Computed values

When an O atom (neighbours Ga at 2.05 Å (which has 6 O), In at 2.11 Å (6 O), In at 2.15 Å (3 O), In at 2.25 Å (5 O); 2.14 Å from the defect) at an O vacancy (charge 0; the missing O was bonded to 3 In and 1 Ga; nearest metals In at 1.7 Å, In at 2.2 Å, Ga at 2.2 Å, In at 2.3 Å and Ga at 3.5 Å) in glassy InGaZnO4 (1 eV broadening, energy scale calibrated to ZnO's measured peak) is calculated with r2SCAN with half a core hole (remark: not checked against measurements; a learned potential made the glass; it may ionize in a larger cell), the O K-edge σ_abs at peak 1 of 2 is 1.20 Mb and the O K-edge XAS peak cross-section (peak 2 of 2) is 0.75 Mb.